First-principles data

Crystal	Symmetry	Method	Result
CuAsO4	C2/m	r2SCAN+rVV10	exfoliation energy per unit area 14.2 meV Å⁻²; per-atom exfoliation energy 36 meV per atom; E_exf (lower-energy stacking) 21.9 meV Å⁻²; monolayer ionization potential 8.42 eV
Ba4Cu	Cmce	r2SCAN+rVV10	exfoliation energy per unit area 45.9 meV Å⁻²; per-atom exfoliation energy 310 meV per atom; single-layer electronic density of states at the Fermi energy 0.99 per eV per atom; work function of the layer 2.39 eV; monolayer total magnetic moment 0.86 μB per formula unit